First-principles data

Calculations on Os on Zr's site in monoclinic ZrO2 (P21/c) (net spin 3 μB at charge +1 and 2 μB at charge 0) with HISS yield a generalized coordinate change ΔQ, charge states +1/0 of 1.41 amu^½ Å and a largest atomic displacement between the +1 and 0 charge states of 0.13 Å.

With r2SCAN-D4//ωB97X-D3(BJ), we obtain for the dissociation of AlH2(NiPr2) into AlH(NiPr2) and H in the gas phase (remark: not checked against measurements) a bond dissociation energy at 0 K of 3.44 eV.

With rev-vdW-DF2, we obtain for MoO2F2* dissociation to MoO2F* + F* at the (110) surface of molybdenum (remark: this method puts whole depositions too far uphill) a ΔrE for separately adsorbed species of -0.27 eV.

With HSE06-D3(BJ)//r2SCAN+rVV10, we obtain for the reaction H2S(g) → SH* + H* (dissociative adsorption) at two bonded surface atoms (bare Si and bare Si) on otherwise H-terminated Si(110) (1.25 nm² simulation cell) (remark: not checked against measurements) an adsorption energy before reaction (negative if bound) of -0.96 eV and an energy of the product relative to the separated reactants of -2.79 eV.

With r2SCAN+rVV10, we obtain for the reaction O-SiMe3* + AlMe2(OiPr) → O-AlMe(OiPr)* + SiMe4 (inhibitor's displacement; following O-H* + SiMe3(NMe2) → O-SiMe3* + HNMe2; the grafted Si is bonded to one O of the surface) on α-cristobalite SiO2(101) with 4.9 single silanols per nm² (1.63 nm² cell) a zero-point vibrational energy (ZPVE) correction to the barrier height, measured from the adsorbed state of -0.02 eV, a change in the transition-state energy on including ZPE, versus separated reactants of 0.00 eV, a change in zero-point energy on adsorption, before reaction of 0.02 eV and a zero-point vibrational energy (ZPVE) correction to the reaction energy between separated reactants and separated products of 0.04 eV.

With r2SCAN with a full core hole, we obtain for an O atom (of a hydroxyl; neighbours Ga at 1.88 Å (which has 4 O), Zn at 2.09 Å (4 O), Zn at 2.12 Å (5 O); H at 0.976 Å; 0.98 Å from the defect) at interstitial H (charge +1; as a hydroxyl; nearest metals Ga at 2.3 Å, Zn at 2.6 Å, Zn at 2.7 Å, Ga at 2.9 Å and In at 3.1 Å) in amorphous InGaZnO4 of low density (5.53 g/cm³) (1 eV broadening, energy scale calibrated to ZnO's measured peak) (remark: not checked against measurements; a learned potential made the glass) a maximum cross section σ_max of the sole O K-edge absorption peak of 1.84 Mb.

With rev-vdW-DF2, we obtain for Hf in place of one Al atom in the top plane of the Al(111) surface a signed vertical distance of Hf above the clean slab's top atoms of -0.04 Å, an off-site relaxation distance of hafnium of 0.04 Å, a nearest-neighbor Hf–Al distance of 2.85 Å, a Bader charge on Hf of 0.62 e and a maximum host-atom displacement of 0.05 Å.

With HSE06 ΔSCF on r2SCAN+rVV10 geometries, we obtain for an S atom (in ClOS; bonded to O and Cl, and to O of the surface) of reacted SOCl2 (split into ClOS (on Hf and O) and Cl (on Hf)) on (-111)-oriented monoclinic HfO2 after surface hydroxylation (2.3 × 10¹⁴ terminal and 2.3 × 10¹⁴ bridging OH groups/cm²) (0.76 nm⁻² coverage) (remark: its lab check passed, but had no case like this; other products may be lower; less sure, as electrons probably drifted into a level that the hole pulls down) a S 2p3/2 binding energy (referenced to the vacuum level of the adsorbate-free surface, calibrated to one measured line) of 173.01 eV.

Calculations on the elementary step cyclo[C(CH3)CH2CH2CH2CH2]* → cyclo[C(CH3)CH2CH2CH2CH]* + H* on the Ru(0001) surface with optB88-vdW//rev-vdW-DF2 (remark: the same calculation in rev-vdW-DF2 missed its lab check) yield a forward barrier Ea,fwd, referenced to the adsorbed reactant of 0.41 eV.

With RPBE-D3//r2SCAN+rVV10, we obtain for SiCl4 adsorbed on fluorinated wurtzite ZnO(0001), with 5.6 bridging F per nm² (coverage 0.92 per nm², intact) (remark: not checked against measurements; the slab has an unscreened polarization field; at best metastable, as a reacted form is lower in r2SCAN+rVV10; a bond of the surface opens) an Ead (negative values indicate attraction to the surface) of -0.98 eV.

With LAK on r2SCAN geometries, we obtain for an O atom (bonded to 2 In and 1 Ga at 1.84 to 2.18 Å) (the higher in coupling of 2 such) in indium gallium oxide (amorphous, 1 In per 1 Ga) (quenched sample no. 3, free of defects) (remark: such values missed their lab check; a learned potential made the glass; the sign means little, as η is near 1) a ¹⁷O quadrupole coupling constant (C_Q) of 4.33 MHz.

Calculations on a C atom (in C7H9Ru; bonded to 3 H and C) of the adsorbed product of the step N-H* + Ru(EtCp)2 → N-Ru(EtCp)* + EtCpH on (0001) face of beta-Si3N4 bearing 6.0 NH2 and 6.0 NH species per square nanometre (0.67 nm⁻² coverage) with PBEsol ΔSCF on r2SCAN+rVV10 geometries (remark: not checked against measurements; the product may have lower forms) yield a core-level C 1s binding-energy shift (relative to C bonded to 3 H and C in gaseous Ru(EtCp)2) of -1.30 eV.